First-principles data

With DFT-HSE06, we obtain for a Ta–Zn defect pair (Ta_Sn–Zn_Sn) in cassiterite (stannic oxide) (charge 0, spin 1/2, about Cs symmetry, nucleus: Ta with 6 O at 1.86 to 2.09 Å, part of the defect, 4.92 Å from the atom with the most spin) a N↑ − N↓ in the atom's Voronoi cell of 0.000 electrons.

With DFT-PBEsol, we obtain for Cl on Al's site near Al on Ru's site in Ru₂Al₃ (space group I4/mmm) (remark: not checked against measurements) a formation energy relative to that of off-center Cl on Ru's site of -0.29 eV.

Calculations on a Ru dopant on an Al site (Ru_Al) in w-aluminum nitride (charge -2, spin 3/2, about C3v symmetry, nucleus: Al with 4 N at 1.87 to 1.91 Å, 5.26 Å from the atom with the most spin, mean of 6 alike) with DFT-HSE06 (remark: the isotropic part lacks core polarization) yield a ²⁷Al isotropic hyperfine coupling constant of 1.61 MHz and a b(²⁷Al) = (A∥ − A_iso)/2 of 0.21 MHz.

Calculations on gaseous Sc(OAc)3 (name: tris(acetato)scandium) with ωB97M-V//ωB97X-D3(BJ) yield an O 2p contribution to the orbital from which the electron is removed in vertical ionisation of 96 % and a r.m.s. radius of the orbital that loses an electron on vertical ionisation of 2.4 Å.